DFT results

LaSiZn [I-4m2], neutral V<sub>La</sub> defect (next to 8 Si and 4 Zn), 30 atoms per supercell, pure elements as reference
functional: SOGGA
remark: doubtful: it includes the strain energy of another functional's geometry
ΔE<sub>f</sub>: 4.76 eV

Ir<sub>3</sub>Sc<sub>5</sub> [P6<sub>3</sub>/mcm], neutral V<sub>Sc</sub> defect (3-fold site), 32-atom simulation cell, Sc-rich chemical potentials
functional: DFT-HSE06
remark: doubtful: it includes the strain energy of another functional's geometry
ΔE<sub>f</sub>: 3.38 eV

Ba2PdAu3Ga4 [P-4m2], neutral Ga vacancy (site 2 of 3), 30-atom cell, from the pure elements
functional: SOGGA11
remark: doubtful: it includes the strain energy of another functional's geometry
ΔE<sub>f</sub>: 1.13 eV

Ga7As6Sb [I-4m2], neutral As vacancy (site 3 of 3), 28-atom cell, from the pure elements
functional: AM05
remark: doubtful: it includes the strain energy of another functional's geometry
ΔE<sub>f</sub>: 2.76 eV

InAlPSb [P3m1], neutral Sb-on-P antisite, 36-atom cell, from the pure elements
functional: PET-OMat-S (machine-learned potential)
ΔE<sub>f</sub>: 0.22 eV

Mg<sub>4</sub>Pd<sub>2</sub>Sn<sub>5</sub> [P2/m], neutral V<sub>Mg</sub> defect (next to 4 Pd), 33 atoms per supercell, pure elements as reference
functional: DFT-HSE06
remark: doubtful: it includes the strain energy of another functional's geometry
ΔE<sub>f</sub>: 1.64 eV

Al<sub>2</sub>B<sub>3</sub>Ga<sub>3</sub>P<sub>8</sub> [P222], neutral V<sub>B</sub> defect (site 3 of 3), 32 atoms per supercell, pure elements as reference
functional: DFT (LDA)
remark: doubtful: it includes the strain energy of another functional's geometry
ΔE<sub>f</sub>: 2.87 eV

AsIn<sub>6</sub>P<sub>4</sub>Sb [C2], neutral V<sub>P</sub> defect (site 3 of 4), 36 atoms per supercell, pure elements as reference
functional: DFT-HSE06
remark: doubtful: it includes the strain energy of another functional's geometry
ΔE<sub>f</sub>: 2.82 eV

AgHfPd<sub>2</sub> [P4/mmm], neutral V<sub>Ag</sub> defect, 32 atoms per supercell, pure elements as reference
functional: optB88-vdW
remark: doubtful: it includes the strain energy of another functional's geometry
ΔE<sub>f</sub>: 0.84 eV

CuLaPdSb<sub>2</sub> [P4/nmm], neutral Cu<sub>Sb</sub> defect (4-fold site), 40 atoms per supercell, pure elements as reference
functional: r²SCAN+D3(BJ)
ΔE<sub>f</sub>: 0.44 eV

Br<sub>4</sub>CaTl<sub>2</sub> [P-1], neutral H<sub>i</sub> defect, 35 atoms per supercell, pure elements as reference
functional: DFT-PBEsol
ΔE<sub>f</sub>: 2.44 eV

CeMnSi [P4/nmm], neutral V<sub>Mn</sub> defect, 24 atoms per supercell, pure elements as reference
functional: DFT-r2SCAN
remark: doubtful: it includes the strain energy of another functional's geometry
ΔE<sub>f</sub>: 0.77 eV